At the PBE+D3 level, pyrochlore La2Hf2O7 in Fd-3m shows a highest zone-center phonon frequency with LO-TO splitting of 742 cm-1.